Calculated properties

1. alpha-MnAs (P6_3/mmc, No. 194): r2SCAN meta-GGA shear modulus 44 GPa, Young's modulus 110 GPa
2. RaMn2N2 (I-4m2, No. 119): r2SCAN meta-GGA shear modulus 52 GPa, Young's modulus 133 GPa
3. LaMnGa (P4/nmm, No. 129): r2SCAN meta-GGA shear modulus 31 GPa, Young's modulus 77 GPa
4. BiFe10O16 (C2/m, No. 12): r²SCAN+U shear modulus 71 GPa, Young's modulus 182 GPa
5. Ba4Ag2PbBi2Te6 (R-3m, No. 166): r²SCAN+rVV10 shear modulus 15 GPa, Young's modulus 40 GPa
6. TiVPt2 (I4/mmm, No. 139): r2SCAN meta-GGA shear modulus 114 GPa, Young's modulus 291 GPa
7. Ir4GaAl2 (I4/mmm, No. 139): r2SCAN meta-GGA shear modulus 116 GPa, Young's modulus 302 GPa
8. B2 CoGa (Pm-3m, No. 221): r2SCAN meta-GGA shear modulus 93 GPa, Young's modulus 238 GPa
9. Rb2HgP (P63/mmc): r²SCAN+rVV10 shear modulus 8 GPa, Young's modulus 21 GPa
10. AcCuO2 (R-3m, No. 166): r²SCAN+rVV10 shear modulus 23 GPa, Young's modulus 64 GPa
11. Ta3WBe5B3 (P-6m2, No. 187): r2SCAN meta-GGA shear modulus 218 GPa, Young's modulus 503 GPa
12. Ta2Os3IrAl2 (Pn-3m, No. 224): r2SCAN meta-GGA shear modulus 103 GPa, Young's modulus 275 GPa
13. Sr2ScO3Cl (P-42_1m, No. 113): r²SCAN+rVV10 shear modulus 47 GPa, Young's modulus 119 GPa
14. MgAl4V3B4O16 (Pm, No. 6): r²SCAN+U shear modulus 117 GPa, Young's modulus 291 GPa
15. Cu2MgZrS4 (I-4, No. 82): r2SCAN meta-GGA shear modulus 18 GPa, Young's modulus 50 GPa
16. P2O5 (P2_1, No. 4): r²SCAN+rVV10 shear modulus 18.3 GPa, Young's modulus 45.9 GPa; vs experiment: P2O5 (amorphous): shear modulus = 12.1 GPa, Young's modulus = 31.3 GPa (293 K)
17. CuMnN (P4/mmm, No. 123): r2SCAN meta-GGA shear modulus 90 GPa, Young's modulus 226 GPa
18. Ti3VRu8Ge3Si (Pm-3m, No. 221): r2SCAN meta-GGA shear modulus 136 GPa, Young's modulus 347 GPa
19. FeTa2O6 (P42/mnm): r²SCAN+U+rVV10 shear modulus 87 GPa, Young's modulus 230 GPa
20. Cd2SeI2 (P-3m1): r²SCAN+D4 shear modulus 12 GPa, Young's modulus 31 GPa
21. SrNi4ZnP3 (Cmcm, No. 63): r2SCAN meta-GGA shear modulus 53 GPa, Young's modulus 140 GPa
22. SrC2 (P2/c, No. 13): r2SCAN meta-GGA shear modulus 23 GPa, Young's modulus 61 GPa
23. ZrReN2 (Pnma): GGA-PBEsol shear modulus 157.9 GPa, Young's modulus 405 GPa
24. FeTaO4 (Cm): r2SCAN meta-GGA shear modulus 36 GPa, Young's modulus 96 GPa